Computed values

BePd$_{3}$ (space group Cmcm) by RPBE + Boltzmann transport (remark: the same calculation in r2SCAN missed its lab check) → electron mean free path at 295 K, as ρλ over the phonon-limited resistivity (along a) 23.4 nm, electron mean free path at 295 K, as ρλ over the phonon-limited resistivity (along b) 20.4 nm, electron mean free path at 295 K, as ρλ over the phonon-limited resistivity (along c) 17.5 nm, current-weighted electron mean free path at 295 K (along a) 24.8 nm, current-weighted electron mean free path at 295 K (along b) 21.4 nm, current-weighted electron mean free path at 295 K (along c) 18.6 nm